Computed values

| crystal | theory | remark | result |
|---|---|---|---|
| gas-phase reaction SiH2Br2 + H2O → SiH2Br(OH) + HBr | PBE0-D3(BJ) | - | reaction enthalpy at 298 K -3.8 kJ mol⁻¹; reaction entropy at a temperature of 298 K and a pressure of 1 bar 7 J/(mol K) |
| the gas-phase reaction InCl2(NEtMe) → InHCl2 + MeN=CHMe | r²SCAN-D4//PBE0-D3(BJ) | not checked against measurements | reaction enthalpy at 298 K 76.8 kJ mol⁻¹ |
| the gas-phase reaction V(NiPr2)4 → V(NHiPr)(NiPr2)3 + propene | r²SCAN-D4//PBE0-D3(BJ) | not checked against measurements | reaction enthalpy at 298 K 20.1 kJ mol⁻¹ |
| gas-phase reaction Nb(OiPr)5 + NH3 → Nb(NH2)(OiPr)4 + iPrOH | PBE0-D3(BJ) | not checked against measurements | reaction enthalpy at 298 K 49.0 kJ mol⁻¹; reaction entropy at a temperature of 298 K and a pressure of 1 bar 30 J/(mol K) |
| gas-phase reaction Si2H6 + HF → SiH2(SiH3)F + H2 | PBE0-D3(BJ) | - | reaction enthalpy at 298 K -93.2 kJ mol⁻¹; reaction entropy at a temperature of 298 K and a pressure of 1 bar -7 J/(mol K) |
| gas-phase reaction Al(CH3O)(CH3)2 → Al(CH3)2 + CH3O | ωB97M-V//PBE0-D3(BJ) | not checked against measurements | reaction enthalpy at 298 K 489.6 kJ mol⁻¹ |
| gas-phase reaction CH3N(CH3)CHCH2 → HN(CH3)2 + C2H2 | rev-vdW-DF2//PBE0-D3(BJ) | not checked against measurements | reaction enthalpy at 298 K 180.5 kJ mol⁻¹ |
| vapor-phase conversion of Al(CH$_3$)$_2$Cl and Si$_2$H$_6$ into AlH(CH$_3$)Cl and CH$_3$SiH$_2$SiH$_3$ by exchange of ligands | CCSD(T)//ωB97X-D3(BJ) | not checked against measurements | enthalpy of reaction at 298 K 9.5 kJ mol⁻¹ |